Calculated properties

When the reaction O-H* + RuCp2 → O-Ru(C5H5)* + CpH (RuCp2 = bis(cyclopentadienyl)ruthenium) on hydroxylated rutile SnO₂ (110) slab with 4.7 terminal OH/nm² and 4.7 bridging OH/nm² (supercell area 1.29 nm², p_gas = 10 Pa) is calculated with transition-state theory on optB88-vdW//r2SCAN+rVV10 (remark: r2SCAN+rVV10 missed its lab check on sticking probabilities; other bonds change too; sensitive to the slab's thickness), the log k_b (base 10, backward reaction, s⁻¹) at 250 °C is 9.0 and the lg of the reactive collision probability at the surface at 250 °C is -14.4.
When the reaction Ru(tmm)(CO)3 → Ru(tmm)(CO)3* (between the inhibitors; Ru(tmm)(CO)3 = tricarbonyl(trimethylenemethane)ruthenium) at a full inhibitor layer of butyl(dimethylamino)dimethylsilane (bound by SiMe2(nBu)(NMe2) → SiC8H20N* + ½ H2; 1.9 per nm²) on clean (0001) surface of ruthenium (supercell area 1.57 nm², p_gas = 10 Pa) is calculated with transition-state theory on optB88-vdW//r2SCAN+rVV10 (remark: not checked against measurements; from a constrained structure, not a true saddle; the inhibitors move aside, over an unknown barrier; the top may be a constrained point on the way into the layer; with estimated vibrations), the log10 of the net rate per site in s⁻¹ at 150 °C, for this reaction in the absence of competing ones is 1.3, the log10 of the net rate per site in s⁻¹ at 250 °C, for this reaction in the absence of competing ones is 0.7 and the log10 of the net rate per site in s⁻¹ at 350 °C, for this reaction in the absence of competing ones is 0.1.
We ran r2SCAN+rVV10 on the reaction [C6H6N]* + ZnEt2 → Et* + [C6H6N]ZnEt (ZnEt2 = diethylzinc) at a full inhibitor layer of aniline (bound by aniline + OH* → C6H6N* + H2O; 4.5 per nm²) on amorphous Al₂O₃ with 7.2×10¹⁴ OH/cm² (cell footprint 1.11 nm²) (remark: not checked against measurements; one patch of a glass that a learned potential made; the slab has a lower form) and found that its reaction energy from the separated reactants to the adsorbed products is 1.86 eV and its reaction energy from the separated reactants to the separated products is 0.68 eV.
We ran transition-state theory on rev-vdW-DF2//r2SCAN+rVV10 on the reaction [C7H7N]H* + Hf(NMe2)4 → [C7H7N]Hf(NMe2)3* + HNMe2 (Hf(NMe2)4 = tetrakis(dimethylamido)hafnium) at a full inhibitor layer of p-toluidine (bound by toluidine + OH* → C7H8N* + H2O; 4.2 per nm²), less one molecule per cell, on amorphous HfO₂ with 6.7×10¹⁴ OH/cm² (supercell area 1.19 nm², p_gas = 10 Pa) (remark: not checked against measurements; an unconfirmed saddle; one patch of a glass that a learned potential made; other bonds change too; with estimated vibrations) and found that its activation energy for reaction out of the adsorbed state from the Arrhenius equation at 250 °C is 2.05 eV, its log10 k_fwd (k_fwd in s⁻¹, adsorbed reactant) at 250 °C is -10.7, its log k_b (base 10, backward reaction, s⁻¹) at 250 °C is 9.6 and its lg of the reactive collision probability at the surface at 250 °C is -23.8.
When the reaction O-H* + HfCl4 → O-HfCl3* + HCl at a full inhibitor layer of butanethiol (bound by BuSH + OH* → C4H9S* + H2O; 5.8 per nm²) on hydroxylated hexagonal La₂O₃(0001) (10.0 OH/nm²) (supercell area 1.20 nm², p_gas = 10 Pa) is calculated with transition-state theory on ωB97M-V//r2SCAN+rVV10 (remark: not checked against measurements; a higher saddle may lie on the way; from a constrained structure, not a true saddle; other bonds change too; the slab has a lower form; the surface has many forms, and lower ones may exist; with estimated vibrations), the log10 of the net rate per site in s⁻¹ at 150 °C, for this reaction in the absence of competing ones is -18.9, the log10 of the net rate per site in s⁻¹ at 250 °C, for this reaction in the absence of competing ones is -15.4 and the log10 of the net rate per site in s⁻¹ at 350 °C, for this reaction in the absence of competing ones is -13.0.
We ran transition-state theory on r2SCAN+rVV10 on the reaction O-H* + Ru(PhEt)(Et-chd) → O-Ru(PhEt)(Et-chd·H)* (Ru(PhEt)(Et-chd) = (1-ethyl-1,4-cyclohexadiene)(ethylbenzene)ruthenium) on TiN(111), with a full layer of O in the places of the next N, and H on one O in three (0.93 nm² cell, gas at 10 Pa) (remark: this method missed its lab check on sticking probabilities; a higher saddle may lie on the way; crowded by its periodic images; the product can fall back, so it assumes a further step that takes 1 s; with estimated vibrations) and found that its log10 of the net rate per site in s⁻¹ at 150 °C, for this reaction in the absence of competing ones is -12.3, its log10 of the net rate per site in s⁻¹ at 250 °C, for this reaction in the absence of competing ones is -12.4, its log10 of the net rate per site in s⁻¹ at 350 °C, for this reaction in the absence of competing ones is -13.2 and its log10 of the net rate per site in s⁻¹ at 450 °C, for this reaction in the absence of competing ones is -13.7.
We ran transition-state theory on r2SCAN+rVV10 on the reaction C7H5O2* + H* → PhCOOH at a full inhibitor layer of benzoic acid (bound by PhCOOH + OH* → C7H5O2* + H2O; 3.4 per nm²) on amorphous SiO2 with 4.1 OH per nm² (1.45 nm² cell) (remark: this method missed its lab check on layers' densities and losses; an unconfirmed saddle; one patch of a glass that a learned potential made; the slab has a lower form; with estimated vibrations) and found that its Arrhenius E_a of the forward reaction at 250 °C is 0.95 eV, its log10 of the forward Arrhenius prefactor in s⁻¹ at 250 °C is 13.5, its common logarithm of the forward-reaction rate coefficient in s⁻¹ at 250 °C is 4.4 and its log k_b (base 10, backward reaction, s⁻¹) at 250 °C is 11.8.
When the reaction Hf(NO3)4 → Hf(NO3)3* + NO3* on wurtzite-type CoO(0001) surface with a bridging OH coverage of 5.7 nm⁻² (model of the native oxide of Co) (supercell area 1.40 nm², p_gas = 10 Pa) is calculated with transition-state theory on HSE06-D3(BJ)//r2SCAN+rVV10 (remark: r2SCAN+rVV10 missed its lab check on sticking probabilities; a lower path may exist; includes a rearrangement of the surface; the adsorbed molecule has a nearly broken bond; the product can fall back, so it assumes a further step that takes 1 s), the log10 of the net rate per site in s⁻¹ at 150 °C, for this reaction in the absence of competing ones is 0.3, the log10 of the net rate per site in s⁻¹ at 250 °C, for this reaction in the absence of competing ones is 2.4, the log10 of the net rate per site in s⁻¹ at 350 °C, for this reaction in the absence of competing ones is 3.1 and the log10 of the net rate per site in s⁻¹ at 450 °C, for this reaction in the absence of competing ones is 2.8.
We ran r2SCAN+rVV10 on the reaction O-H* + HfCp2Cl2 → O-Hf(C5H5)2Cl* + HCl (HfCp2Cl2 = dichlorobis(cyclopentadienyl)hafnium) on non-crystalline RuO₂ skin on Ru(0001) carrying 3.8 OH groups per nm² (native oxide of ruthenium, modelled) (cell footprint 1.57 nm²) (remark: this method missed its lab check on barriers; a lower path may exist; one patch of a glass that a learned potential made) and found that its transition-state energy referenced to the reactants at infinite separation is -0.75 eV.
When dicarbonyl(cyclopentadienyl)(ethyl)ruthenium adsorbed on a full inhibitor layer of aniline (bound by aniline → C6H6N* + ½ H2; 5.4 per nm²), less one molecule per cell, on clean (111) surface of copper (cell footprint 1.48 nm²) is calculated with r2SCAN+rVV10 (remark: not checked against measurements), the adsorption energy of the intact molecule, negative when bound is -0.57 eV.
When the reaction C2F3O* + H2 → C2HF3O + H* at a full inhibitor layer of CF3COOH (bound by CF3COOH → C2OF3* + O* + ½ H2; 3.4 per nm²) on clean (110) surface of tungsten (cell footprint 1.48 nm²) is calculated with r2SCAN+rVV10 (remark: this method missed its lab check on layers' densities and losses), the ΔE‡ (from the adsorbed state) is 0.03 eV, the transition-state energy referenced to the reactants at infinite separation is -0.10 eV, the highest barrier measured from an on-path minimum is 1.13 eV, the reaction energy from the separated reactants to the adsorbed products is -0.53 eV, the reaction energy from the separated reactants to the separated products is 1.81 eV and the energy required to desorb the gaseous product is 2.34 eV.
We ran optB88-vdW//r2SCAN+rVV10 on the reaction RuCp2 → C10H9Ru* + H* (by C-H scission; RuCp2 = bis(cyclopentadienyl)ruthenium) on bare W-terminated (0001) WC (cell footprint 0.88 nm²) (remark: not checked against measurements) and found that its ΔE, separated reactants → adsorbed products, annealed surface is -2.94 eV.
We ran transition-state theory on optB88-vdW//r2SCAN+rVV10 on the reaction MoO2(acac)* + H2 → (MoO2(acac)·H2)* (with its H-H bond parted) on amorphous WO3 with 4.1 OH per nm² (a model of tungsten's native oxide), carrying the product of MoO2(acac)2 → MoO2(acac)* + acac* (supercell area 1.46 nm², p_gas = 10 Pa) (remark: not checked against measurements; a spin crossing wasn't calculated; one patch of a glass that a learned potential made; the path was followed in a higher electronic state; the precursor's own reaction is doubtful; with estimated vibrations) and found that its log10 k_fwd (k_fwd in s⁻¹, adsorbed reactant) at 250 °C is -5.8.
When the reaction [C5H7O2]* + TiCl4 → Cl* + [C5H7O2]TiCl3* at a full inhibitor layer of acetylacetone (enol) (bound by Hacac + OH* → C5H7O2* + H2O; 2.0 per nm²), less one molecule per cell, on amorphous TiO2 with 4.1 OH per nm² (1.46 nm² cell) is calculated with rev-vdW-DF2//r2SCAN+rVV10 (remark: not checked against measurements; from a constrained structure, not a true saddle; one patch of a glass that a learned potential made), the transition-state energy referenced to the reactants at infinite separation is -0.11 eV and the ΔE‡ (from the adsorbed state) is 0.56 eV.
We ran transition-state theory on optB88-vdW//r2SCAN+rVV10 on bis(cyclopentadienyl)ruthenium adsorbed on Mo(110) surface covered by half a monolayer of oxygen on triply coordinated sites in a (2×1) pattern (cell footprint 1.12 nm²) (remark: not checked against measurements) and found that its molecular desorption activation energy from the local Arrhenius slope at 250 °C is 0.70 eV, its log10 of the molecular desorption rate constant in s⁻¹ at 150 °C is 7.9, its log10 of the molecular desorption rate constant in s⁻¹ at 250 °C is 9.5, its log10 of the molecular desorption rate constant in s⁻¹ at 350 °C is 10.5 and its log10 of the molecular desorption rate constant in s⁻¹ at 450 °C is 11.3.
We ran transition-state theory on HSE06-D3(BJ)//r2SCAN+rVV10 on the reaction MoH2(C5H5)* + H2 → MoH3(C5H5)* + H* (with that H on an atom that held the fragment) on amorphous Si3N4 with 4.3 NH2 and 4.3 NH per nm², carrying the product of N-H* + MoCp2H2 → N-MoH2(C5H5)* + CpH (supercell area 1.16 nm², p_gas = 10 Pa) (remark: not checked against measurements; includes a rearrangement of the surface; its edge-sharing tetrahedra may be unusually reactive; one patch of a glass that a learned potential made; the slab has a lower form) and found that its activation energy for reaction out of the adsorbed state from the Arrhenius equation at 250 °C is 0.69 eV, its log10 k_fwd (k_fwd in s⁻¹, adsorbed reactant) at 250 °C is 6.5 and its log10(forward TOF / s⁻¹) at 250 °C, without the back reaction is -3.1.
We ran transition-state theory on r2SCAN+rVV10 on the reaction Mo(CO)6 → MoC5O5* + CO* on adsorbate-free (010) face of NiSi (Miller indices referred to the Pnma cell with b shortest) (supercell area 1.13 nm², p_gas = 10 Pa) (remark: this method missed its lab check on sticking probabilities; the product can fall back, so it assumes a further step that takes 1 s; the slab has a lower form) and found that its log10 of the net rate per site in s⁻¹ at 150 °C, for this reaction in the absence of competing ones is 0.3, its log10 of the net rate per site in s⁻¹ at 250 °C, for this reaction in the absence of competing ones is 1.7, its log10 of the net rate per site in s⁻¹ at 350 °C, for this reaction in the absence of competing ones is 1.3 and its log10 of the net rate per site in s⁻¹ at 450 °C, for this reaction in the absence of competing ones is 0.6.
We ran transition-state theory on r2SCAN+rVV10 on the reaction Ru(EtCp)2 → C14H17Ru* + H* (by C-H scission; Ru(EtCp)2 = bis(ethylcyclopentadienyl)ruthenium) at a full inhibitor layer of butanethiol (bound by BuSH → C4H9S* + ½ H2; 7.0 per nm²), less one molecule per cell, on bare Rh(111) (0.99 nm² cell, gas at 10 Pa) (remark: not checked against measurements; a higher saddle may lie on the way; r2SCAN+rVV10's magnetism here may be an artefact; the reference layer relaxed to a lower form; with estimated vibrations) and found that its activation energy for reaction out of the adsorbed state from the Arrhenius equation at 250 °C is 3.46 eV, its log10 of the attempt frequency for reaction from the adsorbed state in s⁻¹ at 250 °C is 13.0, its log10 k_fwd (k_fwd in s⁻¹, adsorbed reactant) at 250 °C is -20.3, its log k_b (base 10, backward reaction, s⁻¹) at 250 °C is 9.6 and its lg of the reactive collision probability at the surface at 250 °C is -32.7.
We ran optB88-vdW//r2SCAN+rVV10 on the reaction Mo(NtBu)2(NMe2)* + H2 → MoH(NtBu)2* + HNMe2 on hydroxylated monoclinic ZrO2(-111), with 4.5 bridging OH per nm², carrying the product of O-H* + Mo(NtBu)2(NMe2)2 → O-Mo(NtBu)2(NMe2)* + HNMe2 (cell footprint 1.33 nm²) (remark: not checked against measurements) and found that its ΔE‡ (from the adsorbed state) is 1.71 eV, its transition-state energy referenced to the reactants at infinite separation is 1.60 eV, its reaction energy from the separated reactants to the adsorbed products is -0.02 eV, its reaction energy from the separated reactants to the separated products is 0.94 eV and its energy required to desorb the gaseous product is 0.96 eV.
We ran HSE06-D3(BJ)//r2SCAN+rVV10 on the reaction O-H* + Ru(EtCp)2 → O-Ru(EtCp)* + EtCpH (Ru(EtCp)2 = bis(ethylcyclopentadienyl)ruthenium) at a full inhibitor layer of (dimethylamino)trimethylsilane (bound by SiMe3(NMe2) + H* → SiC3H9* + C2H7N; 2.8 per nm²), less one molecule per cell, on hydroxylated (0001) face of hexagonal wurtzite ZnO with OH in bridging positions at 5.6 groups per nm² (cell footprint 1.44 nm²) (remark: not checked against measurements; an unconfirmed saddle; the polar slab has an unscreened field) and found that its transition-state energy referenced to the reactants at infinite separation is 1.69 eV, its ΔE‡ (from the adsorbed state) is 2.77 eV and its inhibitor-induced shift in transition-state energy (inhibited minus uninhibited surface, each at its best site) is 0.71 eV.
We ran r2SCAN+rVV10 on the reaction HfCl4 → HfCl3* + Cl* at a full inhibitor layer of acetic acid (bound by AcOH → C2H3O2* + ½ H2; 5.2 per nm²) on bare TaN(100) (cubic, distorted) (cell footprint 1.54 nm²) (remark: not checked against measurements; the ideal slab's distortion is peculiar to this cell) and found that its transition-state energy referenced to the reactants at infinite separation is 1.23 eV and its reaction energy from the separated reactants to the adsorbed products is 1.09 eV.
We ran transition-state theory on optB88-vdW//r2SCAN+rVV10 on MoO2Cl2 adsorbed on a full inhibitor layer of butanethiol (bound by BuSH + NH2* → C4H9S* + NH3; 3.4 per nm²) on Si(100)-(2×1):NH₂,H (one pair per dimer, NH₂ confined to one side of the dimer row) (supercell area 1.18 nm², p_gas = 10 Pa) (remark: not checked against measurements; with estimated vibrations) and found that its log10 of the fractional coverage of physisorbed or chemisorbed intact molecules in equilibrium with the gas at 400 °C, not counting reactions is -9.5.
We ran RPBE//r2SCAN+rVV10 on the reaction Ru(cymene)(chd) → Ru(chd)* + cymene* (Ru(cymene)(chd) = (1,3-cyclohexadiene)(p-cymene)ruthenium) on bare Pt(111) (1.07 nm² cell) (remark: r2SCAN+rVV10 missed its lab check on barriers; crowded by its periodic images; from a constrained structure, not a true saddle; its electronic state is in doubt; the adsorbed molecule has a nearly broken bond) and found that its ΔE‡ (from the adsorbed state) is 0.08 eV.
We ran optB88-vdW//r2SCAN+rVV10 on H2 adsorbed on AlN(0001), with NH2 on three in four of the top Al atoms and NH3 on the rest, carrying the product of N-H* + MoCp2H2 → N-MoH2(C5H5)* + CpH (cell footprint 1.00 nm²) (remark: not checked against measurements; the polar slab has an unscreened field; the precursor's own reaction is doubtful) and found that its adsorption energy of the intact molecule, negative when bound is -0.11 eV.